When adsorbed CH3NCH2 on Al-terminated NiAl(100) is calculated with detailed balance with unit sticking on optB88-vdW//rev-vdW-DF2 (remark: the same calculation in rev-vdW-DF2 missed its lab check on binding energies), the log10 of the desorption rate constant in s⁻¹ (200 °C) is -10.8, the log10 of the desorption rate constant in s⁻¹ (300 °C) is -5.8 and the log10 of the desorption rate constant in s⁻¹ (400 °C) is -2.3.

When AlH(CH3)I* on Al/Cu-terminated θ-CuAl2(101) is calculated with detailed balance with unit sticking on optB88-vdW//rev-vdW-DF2 (remark: the same calculation in rev-vdW-DF2 missed its lab check on binding energies), the log10 of the desorption rate constant in s⁻¹ (200 °C) is 1.0, the log10 of the desorption rate constant in s⁻¹ (300 °C) is 3.8 and the log10 of the desorption rate constant in s⁻¹ (400 °C) is 5.8.